Simulation summary

compound	symmetry	system	functional	remark	result
Ga-Zn-O in the amorphous phase (Ga:Zn at. ratio 1:1)	-	Ga atom (bonded to 4 O; to 5 O without the defect; 3.90 Å from the defect) at an O vacancy (charge 0; the missing O was bonded to 2 Ga and 1 Zn; nearest metals Ga at 1.5 Å, Ga at 1.7 Å, Ga at 3.5 Å, Ga at 3.6 Å and Zn at 3.6 Å)	r2SCAN	not checked against measurements; a learned potential made the glass; includes a lasting rearrangement of the glass; with the core hole its sign may differ	initial-state Ga 1s binding energy relative to the average for gallium in the defect-free film 0.18 eV; initial-state contribution to the Ga 1s binding energy shift, referenced to the same atom with no defect present 0.17 eV
aqueous conversion of [ScF3(OH)(H2O)2]⁻ (distorted octahedral, singlet) to [ScF3(OH)(H2O)]⁻ (trigonal bipyramidal, singlet)	-	reaction balanced with liquid water	LC-ωPBE-D3(BJ)/SMD//B3LYP-D4 with no outer waters	not checked against measurements	change in standard Gibbs free energy at 25 °C 1.2 kJ/mol
non-crystalline In–Ga–Zn oxide with [In]:[Ga]:[Zn] = 2:3:1	-	O atom (bonded to 3 In and 1 Ga; 2.55 Å from the defect) at an O vacancy holding one H (charge +1; as H on metal; the missing O was bonded to 3 In and 1 Ga; nearest metals In at 2.3 Å, In at 2.4 Å, Ga at 2.4 Å, In at 2.5 Å and Ga at 2.8 Å)	HSE06 on r2SCAN geometries	such values missed their lab check; a learned potential made the glass	¹⁷O quadrupole coupling C_Q (eQV_zz/h) 2.91 MHz
ZrB2	P6/mmm	Ga migration by the interstitial mechanism	PBEsol on r2SCAN geometries	not checked against measurements; may not be converged with the cell's size; a lower path may be missing	solution energy at the highest saddle point, relative to bulk Ga 12.31 eV
interstitial C defect in the near-interface region of an Al₂O₃/4H-SiC(0001) stack	-	2.8 Å into the amorphous Al2O3 from interface 1, the Si face, (0001), of 4H-SiC against Al2O3, bonded to 1 Al + 2 O at charge +2, bonded to 2 Al + 1 H + 1 O at charge -2, Fermi level at the VBM of 4H-SiC, against graphite	HISS	one site in one model; not checked against measurements	ΔEf, charge state +1 2.70 eV
the reaction MoCp(CO)2(NO)* → MoCp(CO)2* + NO* on Mo(321) precovered with 10.8 O per nm²	-	1.67 nm² cell	harmonic transition-state theory on r2SCAN+rVV10//rev-vdW-DF2	the same calculation in rev-vdW-DF2 missed its lab check on clean surfaces' barriers; may be too fast, as any rise to the separated fragments isn't counted	log10 of the forward rate coefficient in s⁻¹ at 200 °C 5.7; log10 of the forward rate coefficient in s⁻¹ at 300 °C 7.0; log10 of the forward rate coefficient in s⁻¹ at 400 °C 7.9; log10 of the reactive sticking probability at 300 °C, assuming no blocking by the layer 0.0
hexagonal La2O3	P-3m1	Zr on La's site next to interstitial O, charge 0, spin 1/2, about Cs symmetry, nucleus: Zr with 5 O at 2.01 to 2.13 Å, part of the defect, 3.33 Å from the atom with the most spin	r2SCAN on HSE06 geometries	this charge is never the stable one	quadrupole interaction constant eQV_zz/h for zirconium-91 55.8 MHz; net spin within the atom's Voronoi cell 0.000 electrons
amorphous In-Ga-Zn oxide (In:Ga:Zn = 1:1:2)	-	O atom (bonded to 1 Ga and 2 Zn; 2.80 Å from the defect) at an O vacancy with one H 2.2 Å away (charge -1; as H on metal; the missing O was bonded to 2 Ga and 1 Zn; the metals nearest to the vacant site are Ga at 1.6 Å, Zn at 1.7 Å, Ga at 2.7 Å, Zn at 3.1 Å and Zn at 3.2 Å)	LAK on r2SCAN geometries	such values missed their lab check; a learned potential made the glass; metals trap two of the electrons, and in HSE06 such forms are almost never as stable as charge +1; includes a lasting rearrangement of the glass	¹⁷O quadrupole coupling C_Q (eQV_zz/h) 4.75 MHz
wurtzite GaN	-	lithium–sulfur defect pair (Li_Ga–S_N), lowest-energy configuration for each charge state	r2SCAN	not checked against measurements	lowest eigenvalue of the elastic dipole tensor in charge state 0 (positive for lattice expansion) 11.5 eV; intermediate principal elastic dipole component, charge 0 (sign convention: positive = expansive) 13.1 eV; largest principal value of the elastic dipole tensor in charge state 0 (positive for lattice expansion) 16.1 eV
F⁻-induced Si–O bond scission in the SiO₂ model cluster SiF₃-OSiH₃ in water	-	with 4 extra explicit water molecules and 1 M etchant, via an associative route	ωB97M-V/SMD//B3LYP-D4	this method missed its lab check	gas-phase electronic component of the free-energy barrier at 25 °C 40.0 kJ/mol; solvation contribution to the Gibbs free energy of activation (implicit solvent, 25 °C) -10.1 kJ/mol; ZPE contribution to ΔG‡ at 25 °C -0.1 kJ/mol; ΔH_therm contribution to ΔG‡(25 °C) -3.6 kJ/mol; entropic barrier −TΔS‡ at 25 °C 7.8 kJ/mol
MgZn₇Se₈ (magnesium zinc selenide)	No. 216	chromium at the zinc position (Cr_Zn), ordered compound, not a random alloy, Wyckoff site 4b, 4 × Se at d_avg = 2.47 Å	DD-RSH-CAM	less sure for a partly filled d or f shell; this method missed its lab check	(0/+) level relative to the valence band maximum 0.38 eV; donor ionization energy (0/+) 2.82 eV; acceptor ionization energy (−/0) 2.91 eV; (−/0) level's depth below the conduction band minimum 0.29 eV
Al(CH₃CH(CH₂)CH₃)2(Cp)* → Al(CH₃CH(CH₂)CH₃)(Cp)* + CH₃CH(CH₂)CH₃* on the Al/Rh-terminated RhAl(110) surface	-	-	harmonic transition-state theory on r2SCAN+rVV10//rev-vdW-DF2	the same calculation in rev-vdW-DF2 missed its lab check on barriers; an adsorbate's ring lies on the surface, and has nearly left its metal	log10 of the forward rate coefficient in s⁻¹ at 200 °C 8.1; log10 of the forward rate coefficient in s⁻¹ at 300 °C 8.8; log10 of the forward rate coefficient in s⁻¹ at 400 °C 9.3; log10 of the reverse rate coefficient in s⁻¹ per surface site at 300 °C, for unit coverages of the reacting species 6.3
non-crystalline In–Ga–Zn oxide with [In]:[Ga]:[Zn] = 1:1:4	-	O atom (bonded to 4 Zn; 2.21 Å from the defect) at an O vacancy (charge +2; the missing O was bonded to 1 In and 2 Zn; nearest metals Zn at 1.9 Å, Zn at 2.2 Å, Zn at 2.6 Å, In at 3.0 Å and In at 3.4 Å)	r2SCAN	such values missed their lab check; a learned potential made the glass	¹⁷O quadrupole coupling C_Q (eQV_zz/h) 1.50 MHz; EFG tensor asymmetry 0.27
B1-phase GaN with Be occupying 4.17% and Ti occupying 4.17% of cation sites	-	fully relaxed, single Ga₄₄Be₂Ti₂N₄₈ SQS	r2SCAN+rVV10	-	Q_Bader(Ga), mean 1.76 e; Q_Bader(Ti), mean 2.11 e; Q_Bader(Be), mean 1.73 e; Q_Bader(N), mean -1.77 e
Ir(100) + 6.8 F/nm² (adsorbed on the bare surface)	-	removal of one surface atom as Ir(g), A = 1.18 nm² per surface cell	r2SCAN+rVV10	not checked against measurements; an upper bound	E_rem, lowest value among the sites found, any ligands sourced from the surface 8.00 eV
the reaction Al(CH3O)I2* → AlI2* + CH3O* on Al-terminated D023-ZrAl3(110)	-	-	optB88-vdW//rev-vdW-DF2	the same calculation in rev-vdW-DF2 missed its lab check	reaction barrier measured from the adsorbed reactant 0.76 eV; apparent activation energy relative to the gas-phase reactant -2.29 eV
the reaction Al(C2H5)2(dmap)* → Al(C2H5)(dmap)* + C2H5* on Al/Cu-terminated η2-CuAl(001) (axes b < c < a)	-	dmap: 1-dimethylamino-2-propoxide	optB88-vdW//rev-vdW-DF2	this method puts whole depositions too far uphill	reaction energy at infinite separation of the adsorbed species -0.32 eV
added argon atom in amorphous TiSi	-	in one cell, at the most stable site, with nearby atoms Ti 2.58, Ti 2.60, Si 2.81, Si 2.83, Ti 3.15, Ti 3.25 Å away	r2SCAN	a most stable site has a host atom moved to another place, and a lower one may have been missed; a learned potential made the glass	lowest of the three normal-mode frequencies of argon in a rigid host 163 cm^-1; Ar local vibrational mode (LVM) frequency (middle of three, fixed host) 211 cm^-1; vibrational frequency ν_max of Ar (highest of 3 modes, fixed host) 247 cm^-1
beta-Si₃N₄ (0001) surface bearing 6.0 NH₂ and 6.0 NH per nm²	-	etch step (*N)HfF3 + HCl(g) → *NH + HfClF3(g) (HCl breaking the last Hf-N back bond; once the site has reacted with 2 HF; Hf in place of the reacting Si atom; the site also has a dative bond to *NH2), A = 1.50 nm² per surface cell	rev-vdW-DF2//r2SCAN+rVV10	not checked against measurements; a proton is already shared or passed in the adsorbed state	E_ads before reaction (negative = bound) -0.99 eV
wurtzite AlN	No. 186	sulfur–vacancy defect pair (S_N–V_Al), charge +1, spin 3/2, about Cs symmetry, nucleus: Al with 4 N at 1.87 to 1.88 Å, 1.88 Å from the atom with the most spin, mean of 2 alike	HSE06	the ground state is unsure; the isotropic part lacks core polarization	isotropic component of the aluminum-27 hyperfine interaction -9.09 MHz; b(²⁷Al) = (A∥ − A_iso)/2 0.45 MHz
monoclinic HfO₂	-	silicon–nitrogen defect pair (Si_Hf–Nᵢ), charge +2, spin 1/2, about C1 symmetry, nucleus: O with 1 N at 1.32 Å and 3 Hf at 2.26 to 2.74 Å, 1.32 Å from the atom with the most spin	r2SCAN on HSE06 geometries	-	electric quadrupole interaction constant eQV_zz/h of O-17 -13.1 MHz; net spin within the atom's Voronoi cell 0.128 electrons
interstitial F at the Σ11 (113)[1-10] symmetric tilt grain boundary in fluorite CoSi2	-	one solute atom per 0.94 nm²	PBEsol	not checked against measurements; it's nearly two separate defects in one place; on the faces it's nearly two separate defects; the fracture surfaces are metastable	Rice-Wang change in work of separation per solute atom, solute left in its as-cleaved position (negative if embrittling) -1.28 eV
In-Ga-O in the amorphous phase (In:Ga at. ratio 1:5)	-	H atom (neighbours Ga at 1.55 Å (which has 3 O); nearest O at 2.49 and 2.55 Å) at an O vacancy holding one H (charge +1; as H on metal; the missing O was bonded to 1 In and 2 Ga; nearest metals Ga at 1.7 Å, In at 2.2 Å, Ga at 2.8 Å, Ga at 3.0 Å and Ga at 3.3 Å)	LAK on r2SCAN geometries	such values missed their lab check, which had only other elements; a learned potential made the glass; includes a lasting rearrangement of the glass	nuclear quadrupole coupling constant C_Q of ²H 0.079 MHz; EFG tensor asymmetry 0.08
Ga vacancy near the Al₂O₃/In₀.₅Ga₀.₅As(001) (As-terminated) interface	-	site 2.4 Å inside In₀.₅Ga₀.₅As from interface 1, where the upper (001) face of In₀.₅Ga₀.₅As, terminated by As, meets Al₂O₃, with 4 As nearest neighbours	HSE06	one site in one model; one charge is only metastable; includes a wider rearrangement of the stack; the carrier is trapped on other atoms nearby; not converged with the cell's size; this method missed its lab check; includes rebonding	ε_vert(-3→-2) − E_VBM(In₀.₅Ga₀.₅As) -0.10 eV; relaxation energy after the vertical transition from charge -3 to -2 0.69 eV; mass-weighted displacement ΔQ between charge states -2 and -3 31.6 amu^½ Å
BN	F-43m	vacancy of B, net spin 1 μB at charge -2 and 0 μB at charge -3	HISS	such values missed their lab check	Eem for electron capture at q = -2 (vertical, if radiative) 2.05 eV; vertical electron photoionization energy of the defect in charge state -3 3.38 eV; photon energy of vertical emission on hole capture at charge -3, if radiative 3.27 eV; vertical valence-band-to-defect transition energy, initial charge -2 4.60 eV
Ni	Fm-3m	Mg on Ni's site next to a vacancy of Ni, in the lowest form on its migration path	PBEsol	the same calculation in RPBE missed its lab check	lowest eigenvalue of the elastic dipole tensor (positive for lattice expansion) -1.6 eV; P2, elastic dipole tensor eigenvalue with P1 ≤ P2 ≤ P3 (positive for expansion) 2.0 eV; P1 (elastic dipole principal values ordered P1 ≥ P2 ≥ P3, positive for dilatation of the crystal) 3.4 eV
Rh(acac)(cod) adsorbed on Rh(211) precovered with 4.5 Si per nm²	-	1.78 nm² cell, acac: acetylacetonate, cod: 1,5-cyclooctadiene	rev-vdW-DF2	-	longest rhodium-carbon bond length in the adsorbate 2.13 Å
BF₃ on the (111) face of fluorinated bixbyite In₂O₃ with 3.4 bridging F/nm²	-	undissociated, 0.56 molecules/nm²	r2SCAN+rVV10	-	adsorbate net charge from Bader analysis -0.02 e; adsorbate-induced shift of the vacuum level 0.36 eV
SiH₃Cl* → SiH₂Cl* + H* step on PtSi(011) with Si termination, axes b < a < c, and 17.7 Pt per nm² preadsorbed	-	lateral cell area: 1.58 nm²	r2SCAN+rVV10//rev-vdW-DF2	not checked against measurements; an adsorbed state may be short-lived; it may split as it lands	reaction energy at infinite separation of the adsorbed species -1.37 eV
In-Ga-O in the amorphous phase (In:Ga at. ratio 1:1)	-	O atom (bonded to 1 In and 2 Ga at 1.84 to 2.19 Å), non-defective cell, melt-quench realization 8	r2SCAN	such values missed their lab check; a learned potential made the glass	¹⁷O quadrupole coupling C_Q (eQV_zz/h) 3.46 MHz; EFG tensor asymmetry 0.41
RuAl intermetallic	Pm-3m	F randomly substituted for Ru, 6.1 defects per 100 lattice sites, i.e. 12% of the Ru sublattice	r2SCAN on PBEsol geometries	many defects may have changed form on relaxing; not fully relaxed	Fermi-level DOS per atom 0.66 states/(eV atom)
La interstitial in hydrogenated amorphous silicon carbonitride (a-SiCN:H, 21 at.% H)	-	charge state q = +1, electron chemical potential at midgap, average over the cells' most stable sites	DD-PBE0 on r2SCAN geometries	not checked against measurements; the glass is a bond-switching model; the guest binds to a flaw of the glass in some cells; the glass settled further in some cells	solution energy relative to a free La atom -7.73 eV